Simulation summary

Q: What does r2SCAN+rVV10 give for NF3 (221) [P213]?
A: The surface energy is 0.1 J/m².

Task: estimate the r2SCAN+rVV10 result for AcMg2Bi2 [P-3m1].
Answer: volume 32 Å³ per atom